Calculated properties

midway stacking between AbC AbC and AbC BcA of parallel MgBr2 on ZrSe2, stacking notation starts at the bottom, capitals mark anions, common in-plane lattice imposed on the layers; HSE06-D3(BJ) on r2SCAN+rVV10 geometries (remark: not checked against measurements); change in electrostatic potential from the bottom vacuum to the top vacuum: 78.8 mV
HfZrO4 (Pc, No. 7), W-for-Hf substitution next to a Si-for-Hf substitution (WHf–SiHf), ferroelectric orthorhombic phase with alternating (001) planes of Hf and Zr, q = +1, S = 1/2, near-C1 symmetry; HSE; spin population summed over all Hf atoms: 0.01 electrons; spin population summed over all O atoms: 0.20 electrons; spin population summed over all Si atoms: 0.00 electrons; spin population summed over all W atoms: 0.75 electrons; spin population summed over all Zr atoms: 0.03 electrons
In-Ga-Zn oxide (amorphous, 1:2:1 metal atomic ratio), H atom (neighbours Ga at 1.60 Å (which has 4 O), Zn at 2.09 Å (4 O); nearest O at 2.38 and 2.47 Å) at interstitial H (charge -1; as H on metal; nearest metals Ga at 1.6 Å, Zn at 2.1 Å, In at 2.8 Å, Zn at 3.0 Å and Zn at 3.2 Å); r²SCAN (remark: such values missed their lab check, which had only other elements; a learned potential made the glass; usually not the lowest form at this charge); ²H quadrupole coupling C_Q (eQV_zz/h): 0.063 MHz; η_Q: 0.28
gaseous TiPh(OMe)3⁺, doublet, cation of: trimethoxo(phenyl)titanium; ωB97X-D3(BJ); center-to-ligand Ti-C separation: 2.290 Å; center-to-ligand Ti-O separation: 1.745 Å; smallest carbon–titanium–oxygen angle: 105 degrees; max. bond angle C-Ti-O: 106 degrees; O–Ti–O interatomic angle: 113 degrees
a shorted capacitor of polar (Pca21) Hf0.5Zr0.5O2 (001) between W(110) electrodes, 8 cation planes thick, ordered alloy, bcc W strained to fit the film, abrupt single-domain model, polarization counted from cubic fluorite, with Sr in place of all the outermost cations and 1 O removed for each outermost cation at its top interface, polarized toward the top interface; LDA on r2SCAN+rVV10 geometries (remark: not checked against measurements; the film became distorted at an interface); change in the top electron barrier on going from the stoichiometric to the off-stoichiometric interface: 0.48 eV
reaction N2H4* → 2 NH2* on Ru(0001) precovered with 1.9 (MeCp) per nm², periodic surface cell of 1.59 square nanometres; harmonic transition-state theory on optB88-vdW//rev-vdW-DF2 (remark: the same calculation in rev-vdW-DF2 missed its lab check on clean surfaces' barriers); 200 °C forward rate constant, log10(k/s⁻¹): 9.7; 300 °C forward rate constant, log10(k/s⁻¹): 10.1; 400 °C forward rate constant, log10(k/s⁻¹): 10.4; log10 of the backward rate constant in site⁻¹ s⁻¹ at 300 °C and unit coverages: -6.1
reaction TiCpCl3* + H* → TiCpCl2* + HCl* on Si/Ti-terminated Ti5Si3(0001); harmonic transition-state theory on RPBE//rev-vdW-DF2 (remark: the program warned about an electronic state; the path's real top is probably higher; only an estimate, as no saddle converged); log10(k_f/s⁻¹) at 200 °C, per site at unit coverages: -6.1; log10(k_f/s⁻¹) at 300 °C, per site at unit coverages: -2.6; log10(k_f/s⁻¹) at 400 °C, per site at unit coverages: -0.1
a single Rh adatom on TiN(111), with a full layer of O in the places of the next N, and H on one O in three; rev-vdW-DF2 (remark: the same calculation in r2SCAN+rVV10 missed its lab check on metal adatoms; a lower site may have been missed; the adatom is metastable, as it's lower once it enters or rearranges the surface; it has partly or wholly broken a bond of the surface; an idealized termination); adsorption energy referenced to the isolated gas-phase atom (negative if bound): -2.923 eV
H elimination from adsorbed cyclo[CH2CH2CH2CH2CH2] to cyclo[CH2CH2CH2CH2CH]* and H* on the tetragonal MoSi2(110) surface terminated by both Mo and Si; rev-vdW-DF2 (remark: not checked against measurements); ΔE of reaction with adsorbates at infinite separation: 0.34 eV
vacancy-compensated, anion-doped Pca2₁ ZrO2 with N on 3.12% of anion sites and 1.56% of O sites empty, (001) film under +2% biaxial epitaxial strain, Zr32O61N2 cell; HSE06 on r2SCAN+rVV10 geometries (remark: not checked against measurements); calculated electronic band gap (counting any defect levels): 4.45 eV
In-Ga-Zn oxide (amorphous, 3:2:1 metal atomic ratio), O atom (bonded to 2 In and 1 Ga; 2.65 Å from the defect) at an O vacancy (charge +2; the missing O was bonded to 1 In, 2 Ga and 1 Zn; nearest metals In at 2.3 Å, Zn at 2.4 Å, Ga at 2.6 Å, Ga at 2.7 Å and Ga at 3.1 Å); r²SCAN (remark: not checked against measurements; a learned potential made the glass; without the cell's charged background, about 0.2 eV higher per unit of positive charge; with the core hole its sign may differ); initial-state O 1s core-level binding energy shift relative to the O average in the defect-free film: 0.15 eV; initial-state contribution to the O 1s binding energy shift, referenced to the same atom with no defect present: -0.04 eV
Al(N(CH3)2)3 adsorbed on Al-terminated θ-CuAl2(001) precovered with 2.2 Me-amd per nm², 1.83 nm² cell, Me-amd: N,N'-dimethylacetamidinate; rev-vdW-DF2 (remark: the layer rearranges into a higher form than its reference, and a lower one may exist; the layer has a lower arrangement that the search missed); shortest Al-Al bond length at the adsorbate/surface interface: 2.69 Å; shortest N–Al bond length between adsorbate and surface: 2.01 Å; largest Al-N bond length inside the adsorbate: 1.97 Å; largest C-N bond length inside the adsorbate: 1.48 Å
MoO2(CH3C(O)CHC(CH2)O)(acac) adsorbed on Mo(111), acac: acetylacetonate; rev-vdW-DF2; work function change upon adsorption at one adsorbate per 1.55 nm²: -0.30 eV
amorphous In-Ga-Zn oxide (In:Ga:Zn = 1:3:6), O atom (bonded to 2 In and 2 Zn; 3.24 Å from the defect) at an O vacancy (charge +2; the missing O was bonded to 3 In and 1 Zn; nearest metals Zn at 2.4 Å, In at 2.4 Å, In at 2.5 Å, In at 2.7 Å and In at 2.9 Å); HSE06 on r2SCAN geometries (remark: such values missed their lab check; a learned potential made the glass; includes a lasting rearrangement of the glass); ¹⁷O quadrupolar coupling constant C_Q: 2.71 MHz
amorphous SiO2 with an areal OH density of 4.1 groups/nm², reaction O-H* + O-SnBr3* → (O)2SnBr2* + HBr (later ligand exchange; following O-H* + SnBr4 → O-SnBr3* + HBr; the grafted Sn is bonded to one O of the surface), 1.45 nm² simulation cell; ωB97M-V//r2SCAN+rVV10 (remark: r2SCAN+rVV10 missed its lab check on barriers; one patch of a glass that a learned potential made); activation energy: 1.36 eV; reverse barrier height with respect to the products in their adsorbed state: 0.48 eV; energetic span δE, max(E_j − E_i) with state j after state i, desorption included: 1.36 eV
the reaction Ir(MeCp)(chd)* → Ir(chd)* + (MeCp)* on Ir(211) precovered with 5.5 H per nm², 1.82 nm² cell, chd: 1,3-cyclohexadiene; harmonic transition-state theory on r2SCAN+rVV10//rev-vdW-DF2 (remark: the same calculation in rev-vdW-DF2 missed its lab check on clean surfaces' barriers; may be too fast, as any rise to the separated fragments isn't counted); log10 of the reactive sticking coefficient at 300 °C, neglecting site blocking by the layer: 0.0